crystal  case  method  remark  energy relative to AcB CbA stacking [meV per unit cell]  interlayer spacing between the facing atomic planes [Å]  interlayer shear mode of rigid layers [cm-1]  interlayer breathing mode of rigid layers [cm-1]
a bilayer of BiTeCl (Te-Bi-Cl from the bottom) on BiTeCl (Cl-Bi-Te from the bottom) in AcB AcB stacking  sites lettered from the bottom, anions in capitals  DFT (LDA)  not checked against measurements  -30.34  2.882  19.8  27.2